DFT results

## zirconium disilicide (ZrSi2) (Cmcm, #63), C_i–v_Zr
RPBE results
remark: not checked against measurements
E_f − E_f,min for C sites, Zr-rich limit bounded by zero native defect formation energy: 3.21 eV
E_f − E_f,min for C sites, Si-rich limit bounded by zero native defect formation energy: 0.00 eV
formation energy relative to the most stable C site, at the midpoint of the chemical potential range: 0.99 eV

## Ru2Si (Pnma), interstitial C next to a vacancy of Ru, vacancy on the 4c Ru site whose nearest neighbor is Si at 2.45 Å
RPBE results
remark: not checked against measurements
E_f − E_f,min for C sites, Ru-rich limit bounded by zero native defect formation energy: 1.29 eV
E_f − E_f,min for C sites, Si-rich limit bounded by zero native defect formation energy: 0.64 eV
formation energy relative to the most stable C site, at the midpoint of the chemical potential range: 0.97 eV

## gold (Au) (Fm-3m, #225), C_i–v_Au
DFT (PBEsol) results
remark: not checked against measurements
site energy of C relative to its most favourable site, E_f − E_f,min: 0.29 eV

## Al3Li (Pm-3m, #221), C_i–v_Li
RPBE results
remark: not checked against measurements; may not be converged with the cell's size; probably only metastable against splitting into two defects
E_f − E_f,min for C sites, Al-rich limit bounded by zero native defect formation energy: 0.61 eV
E_f − E_f,min for C sites, Li-rich limit bounded by zero native defect formation energy: 0.94 eV
formation energy relative to the most stable C site, at the midpoint of the chemical potential range: 0.78 eV

## nickel monoaluminide (NiAl) (Pm-3m, #221), rearranged defect that started as C on the Al site
DFT (PBEsol) results
remark: not checked against measurements; a host atom left its site as it relaxed
E_f − E_f,min for C sites, Ni-rich limit bounded by zero native defect formation energy: 0.00 eV
E_f − E_f,min for C sites, Al-rich limit bounded by zero native defect formation energy: 1.04 eV
formation energy relative to the most stable C site, at the midpoint of the chemical potential range: 0.23 eV

## Rh2Si (Pnma, #62), C_i–v_Rh, vacant Rh 4c position whose closest neighbor is Si, 2.47 Å away
RPBE results
remark: not checked against measurements
E_f − E_f,min for C sites, Rh-rich limit bounded by zero native defect formation energy: 2.71 eV
E_f − E_f,min for C sites, Si-rich limit bounded by zero native defect formation energy: 0.00 eV
formation energy relative to the most stable C site, at the midpoint of the chemical potential range: 0.75 eV